Computed values

Task: estimate the ωB97M(2)//PBE0-D3(BJ) result for the gas-phase reaction SbH2(OiPr) → SbH2(OH) + propene (remark: not checked against measurements).
Answer: ΔrH(298 K) 68.1 kJ mol⁻¹

Task: estimate the r2SCAN+rVV10 result for monoclinic (P21/c) ZrO2 with La on 12.5% of the cation sites and compensating vacancies on 3.12% of the O sites, with the dopants filling adjacent cation planes in turn, normal to the polar phase's b axis (stress-free, Zr28La4O62 cell) (remark: not checked against measurements).
Answer: shortest axis of the pseudocubic unit cell 5.211 Å, pseudocubic lattice parameter bpc, with apc ≤ bpc ≤ cpc 5.248 Å and longest pseudocubic lattice constant 5.345 Å

Task: estimate the ωB97M-V/SMD//B3LYP-D4 with no outer waters result for NbOF5²⁻ (aq) (octahedral, singlet).
Answer: smallest WBI between Nb and a bonded F atom 0.39, Nb–F Wiberg bond index (highest value) 0.59 and niobium–oxo Wiberg bond order (WBO) 1.67

Task: estimate the scalar-relativistic r2SCAN result for the Fe–Au pair (neutral atoms, isolated) (lowest electronic state found).
Answer: energy separation of the two lowest-lying electronic configurations found at an internuclear distance of 2 Å 0.32 eV and energy separation of the two lowest-lying electronic configurations found at an internuclear distance of 2.2 Å 0.28 eV

Task: estimate the r2SCAN on r2SCAN+rVV10 geometries result for a C atom (in C2H5O; bonded to 2 H, O and C) of reacted MeCHO (turned into C2H5O (with H from the slab, on Si)) on H-terminated Si0.5Ge0.5(100)-(2×1) (one H per dimer atom) (coverage 0.82 per nm²) (remark: one random arrangement of the alloy; other products may be lower).
Answer: net Bader charge of the carbon atom in the ground state 0.49 e, atoms-in-molecules (AIM) charge on C with the core vacancy present and its charge counted -0.56 e and screening electrons gained by the adsorbate with the core hole (Bader count, which overstates charge transfer) 0.17

Q: What does r2SCAN + Landauer transport give for the hcp Hf twin boundary with twin plane (31-42) (remark: this method missed its lab check; may depend on the cell's size)?
A: The resistance-area product is 3.09 fΩ m², the mean electron reflectivity is 61.4 % and the Landauer G/A is 0.1988 ×10¹⁵ S/m².

Task: estimate the r2SCAN+rVV10 result for a Ga dangling bond (two As and one O neighbours) near the interface of Al2O3 on Ga-terminated GaAs(001) (0.8 Å into the GaAs from interface 1, the upper cation-terminated (001) face of GaAs against Al2O3, total charge 0, reaction: Ga• + HF → Ga-F + H) (remark: one path at one site in one model; the released atom ends up bonded, not free; the start is hardly a minimum; not checked against measurements).
Answer: activation energy of the forward reaction 0.00 eV

Task: estimate the r2SCAN+rVV10 result for a free-standing (0001) film of 5 cation layers cut from layered hexagonal (P63/mmc) AlN (indexed on a 3.3 × 3.3 × 4.1 Å cell, bare) (remark: the same calculation in HSE06 missed its lab check; the k-mesh can miss a band edge).
Answer: ionisation energy from the bulk band edge (mean of both faces) 5.02 eV

Q: What does r2SCAN + Boltzmann transport with a constant mean free path give for the yttrium palladium silicide YPd2Si2 [I4/mmm] (r2SCAN structure) (remark: this method missed its lab check; the bands' parts of the mean Hall coefficient nearly cancel, so unequal scattering could change even its sign)?
A: The low-field ordinary Hall constant at 295 K for a field applied along the a direction (positive if hole-like) is 1.30 ×10⁻¹⁰ m³/C, the 295 K low-field ordinary Hall coefficient (B along c, electrons negative, holes positive) is -1.04 ×10⁻¹⁰ m³/C and the ordinary ⟨RH⟩ (295 K, B → 0, orientation average) is 0.523 ×10⁻¹⁰ m³/C.

Task: estimate the HISS result for Pt on Hf's site in HfZrO4 [Pc] (net spin 1 μB at charge -3 and 0 μB at charge -4) (remark: it has rearranged away from the named sites; one charge is never the lowest (negative U); this method missed its lab check).
Answer: (-3/-4) defect level above the top of the valence band 4.55 eV and (-3/-4) defect level below the bottom of the conduction band 1.94 eV

Task: estimate the ωB97M-V/SMD//B3LYP-D4 result for water attack on a Si(OH)3-CH(SiH3)2 cluster representing SiC or SiCO with Si–C bond rupture in aqueous medium (3 further explicit waters, in pure water, associative path) (remark: this method missed its lab check).
Answer: free energy of the pre-reaction complex with respect to the isolated reactants at 25 °C 10.3 kJ mol⁻¹, G_rel of the intermediate (adduct, 25 °C, separated reactants as reference) 107.3 kJ mol⁻¹, free energy of the second transition state (Si–C bond breaking, 3 hydrogen transfers) with respect to the isolated reactants at 25 °C 152.9 kJ mol⁻¹ and Gibbs energy ΔG of the post-reactive complex relative to the reactants at infinite separation (25 °C) -65.5 kJ mol⁻¹

Task: estimate the RPBE//r2SCAN+rVV10 result for the reaction HF(g) → F(surface) + 1/2 H2(g) on initially bare Ge(100), with buckled dimers (p(2×2)), after adsorbing 4.7 F per nm² (1.28 nm² cell) (remark: r2SCAN+rVV10 missed its lab check on metals).
Answer: mean ΔE_rxn from zero up to this coverage -0.62 eV

Task: estimate the r2SCAN result for an In atom (bonded to 5 O and 1 H; to 5 O without the defect; 2.08 Å from the defect) at an O vacancy holding two H (charge 0; as two H on metals; the missing O was bonded to 3 In and 1 Zn; nearest metals In at 1.9 Å, In at 2.5 Å, In at 2.5 Å, Zn at 2.6 Å and In at 3.6 Å) in In-Ga-Zn oxide (amorphous, 5:1:3 metal atomic ratio) (remark: not checked against measurements; a learned potential made the glass; with the core hole its sign may differ).
Answer: initial-state chemical shift of the In 1s binding energy from its mean in the defect-free film 0.37 eV and change in the atom's initial-state In 1s binding energy on introducing the defect 0.26 eV

Q: What does LAK on r2SCAN geometries give for a Zn atom (bonded to 4 O; 3.47 Å from the defect) at an O vacancy holding one H (charge +1; as H on metal; the missing O was bonded to 3 Ga and 1 Zn; nearest metals Ga at 2.1 Å, Zn at 2.2 Å, Ga at 2.4 Å, Ga at 2.5 Å and Ga at 3.1 Å) in amorphous InGaZnO4 of low density (5.53 g/cm³) (remark: such values missed their lab check; a learned potential made the glass; the structure isn't a minimum in HSE06; the sign means little, as η is near 1)?
A: The nuclear quadrupole coupling constant C_Q of ⁶⁷Zn is -18.9 MHz.

Q: What does ωB97M-V//ωB97X-D3(BJ) give for the gas-phase ligand exchange IrCp(CO)2 + AlCl3 → IrCl(CO)2 + AlCpCl2?
A: The ratio of the Eckart tunneling-corrected to the uncorrected rate constant for the highest TS at 100 °C is 1, the ratio of the Eckart tunneling-corrected to the uncorrected rate constant for the highest TS at 200 °C is 1, the ratio of the Eckart tunneling-corrected to the uncorrected rate constant for the highest TS at 300 °C is 1 and the ratio of the Eckart tunneling-corrected to the uncorrected rate constant for the highest TS at 400 °C is 1.

Task: estimate the rev-vdW-DF2 result for a single Au adatom on 1L-WS2 (unreacted with the surface) (remark: the same calculation in r2SCAN+rVV10 missed its lab check).
Answer: −E_ads, relative to the free atom (positive for stable adsorption) 0.83 eV

Task: estimate the PBEsol result for the manganese–vacancy pair in hcp Co [P6_3/mmc] (in the lowest form on its migration path) (remark: a rival form or path lies close; a doubtful electronic state; the same calculation in RPBE missed its lab check).
Answer: lowest eigenvalue of the elastic dipole tensor (positive for lattice expansion) -6.9 eV, P2, elastic dipole tensor eigenvalue with P1 ≤ P2 ≤ P3 (positive for expansion) -6.1 eV and largest eigenvalue of the defect force-dipole tensor (positive when the defect expands the lattice) -5.4 eV

Task: estimate the transition-state theory on ωB97M(2)//PBE0-D3(BJ) result for the gas-phase reaction GaI3 + H2O → GaI2(OH) + HI (remark: not checked against measurements; the saddle lies below the separated products; the barrier from the reactants' complex may be much higher).
Answer: log10 of the pseudo-first-order rate constant in s⁻¹ at 100 Pa of co-reactant and 200 °C -3.2, log10 of the pseudo-first-order rate constant in s⁻¹ at 100 Pa of co-reactant and 300 °C -2.1 and log10 of the pseudo-first-order rate constant in s⁻¹ at 100 Pa of co-reactant and 400 °C -1.2

Task: estimate the RPBE result for an N-Ga3 dangling bond near the polar GaN/Si3N4 interfaces (0.9 Å into the GaN from interface 2, the N face, (000-1), of GaN against Si3N4, total charge 0, reaction: N• + H2 → N-H + H) (remark: one path at one site in one model; the released atom ends up bonded, not free; the start is hardly a minimum; not checked against measurements).
Answer: reaction energy -1.05 eV

Q: What does r2SCAN+rVV10 give for a polar tetragonal (P4mm) PbZr0.5Ti0.5O3(001) slab between the (001) faces of two short-circuited platinum electrodes (17 cation planes thick, ending in (Zr,Ti)O2, ordered alloy, fcc Pt strained to fit the film, abrupt single-domain model, at the interface that the polarization points away from) (remark: not checked against measurements)?
A: The areal density of O(film)–Pt(electrode) contacts is 12.6 per nm², the minimum d(O–Pt) across the interface (film O, electrode Pt) is 2.08 Å, the mean separation of film O and electrode Pt atoms in contact across the interface is 2.08 Å, the areal density of Zr(film)–Pt(electrode) contacts is 12.6 per nm², the minimum d(Zr–Pt) across the interface (film Zr, electrode Pt) is 3.05 Å and the mean separation of film Zr and electrode Pt atoms in contact across the interface is 3.05 Å.

Task: estimate the r2SCAN result for an O vacancy (charge +1; the missing O was bonded to 2 In, 1 Ga and 1 Zn; nearest metals In at 1.7 Å, In at 1.9 Å, Ga at 2.2 Å, Zn at 3.0 Å and Ga at 3.4 Å) in In-Ga-Zn oxide (amorphous, 3:1:2 metal atomic ratio) (remark: not checked against measurements; a learned potential made the glass; it may ionize in a larger cell; this form is never the stable one in HSE06).
Answer: standard deviation of the full EPR spectrum due to In, Ga and H hyperfine splittings 328.6 mT, rms width of the whole ESR spectrum from In, Ga and H hyperfine coupling with the dominant nucleus omitted 97.2 mT and participation ratio P of the spin distribution (~170-atom cell, whole cell = 1) 0.058

Q: What does r2SCAN-D4//ωB97X-D3(BJ) give for gaseous CH2C≡CH (name: propargyl radical)?
A: The first adiabatic ionization energy is 8.85 eV.

Task: estimate the r2SCAN+rVV10 result for wurtzite GaN alloyed with Sc at 33.3% of the cation sites ((0001) film at -2% biaxial strain, one quasi-random Ga32Sc16N48 cell, single domain) (remark: this method missed its lab check).
Answer: d33,f (clamped film, out-of-plane) 3.85 pm/V

Task: estimate the r2SCAN+rVV10 result for the reaction O-Sn(NMe2)3* → O-Sn(NMe2)(NMeCH2)* + HNMe2 (hydrogen transfer between ligands; following O-H* + Sn(NMe2)4 → O-Sn(NMe2)3* + HNMe2; the grafted Sn is bonded to one O of the surface) on α-cristobalite SiO2(101) with 4.9 single silanols per nm² (1.63 nm² cell) (remark: other bonds change too).
Answer: ΔE_ZPE of the reaction, with the products at infinite separation 0.02 eV

Q: What does harmonic transition-state theory on RPBE//rev-vdW-DF2 give for the reaction Mo(NH3)Cl5* → Mo(HCl)(NH2)Cl4* on Mo/N-terminated β-Mo2N(001) (remark: only an estimate, as no saddle converged)?
A: The log10 kf(200 °C) in s⁻¹ is -9.6, the log10 kf(300 °C) in s⁻¹ is -5.5 and the log10 kf(400 °C) in s⁻¹ is -2.7.

Q: What does HSE06 give for the carbon–vacancy pair in diamond cubic Si (charge -1, spin 1/2, about Cs symmetry, nucleus: Si with 4 Si at 2.35 to 2.36 Å, 3.81 Å from the atom with the most spin, mean of 2 alike) (remark: the isotropic part lacks core polarization)?
A: The ²⁹Si HFC Axx (principal value of smallest magnitude) is -26.7 MHz, the ²⁹Si principal hyperfine coupling constant (intermediate in magnitude) is -27.7 MHz and the largest-magnitude principal component of A(²⁹Si) is -41.3 MHz.

Q: What does TASK on r2SCAN geometries give for SnO2 (P42/mnm) with Zr on 4.17% of the Sn sites (1.1×10²¹ cm⁻³) (periodic array of neutral dopants, at the undoped r2SCAN lattice, no spin-orbit coupling) (remark: the same calculation in HSE06 missed its lab check)?
A: The computed dopant-induced band-gap change ΔEg between host-derived band edges is 0.190 eV.

Q: What does r2SCAN-D4//ωB97X-D3(BJ) give for the gas-phase ion-pair formation e⁻ + SiMe2(OSiMe3)2 → (CH3)3SiOSi(CH3)OSi(CH3)3⁺ + CH3⁻ + e⁻ (parent molecule: octamethyltrisiloxane) (remark: not checked against measurements)?
A: The 0 K thermochemical limit for the reaction is 9.48 eV.

Q: What does r2SCAN ΔSCF on r2SCAN+rVV10 geometries give for an O atom (bonded to C, and to 2 W of the surface) of intact adsorbed CO2 on uncovered (110) face of tungsten (coverage 0.88 per nm²) (remark: its lab check passed, but had no case like this; at best metastable, as a reacted form is lower)?
A: The Fermi-referenced O 1s XPS binding energy calibrated to a single measured peak is 531.29 eV.

Q: What does transition-state theory on optB88-vdW//r2SCAN+rVV10 give for the reaction [C2F3O2]* + MoO2Cl2 → Cl* + [C2F3O2]MoO2Cl at a full inhibitor layer of CF3COOH (bound by CF3COOH + NH2* → C2O2F3* + NH3; 3.4 per nm²), less one molecule per cell, on amorphous Si3N4 film surface with NH2 and NH site densities of 4.3 and 4.3 nm⁻², respectively (1.16 nm² cell, gas at 10 Pa) (remark: not checked against measurements; its edge-sharing tetrahedra may be unusually reactive; one patch of a glass that a learned potential made; the slab has a lower form; with estimated vibrations)?
A: The base-10 logarithm of the unimolecular rate constant from the adsorbed state in s⁻¹ at 400 °C is -1.9.

Q: What does r2SCAN give for an O atom (bonded to 4 In; 3.28 Å from the defect) at an O vacancy (charge +2; the missing O was bonded to 3 In; nearest metals In at 2.2 Å, In at 2.4 Å, In at 2.6 Å, In at 3.2 Å and In at 3.6 Å) in amorphous In2O3 (a-In2O3) (remark: such values missed their lab check; a learned potential made the glass)?
A: The ¹⁷O quadrupolar coupling constant C_Q is 1.33 MHz and the η (EFG) is 0.41.

Q: What does r2SCAN give for β-Ga2O3 (C2/m) with substitutional Hf_Ga at a concentration of 1.6×10²¹ cm⁻³ (4.17% of Ga sites) (periodic array of neutral dopants, site beside 6 O, at the undoped r2SCAN lattice, site symmetry m, no spin-orbit coupling) (remark: not checked against measurements)?
A: The band velocity at EF normalised to the undoped value after correction for band folding by the dopant array is 0.99, the Fermi-surface spectral weight of the unfolded band is 97 %, the Hf character of the band at the Fermi surface is 0.8 % and the replaced-atom character of the undoped band at the Fermi surface is 2.0 %.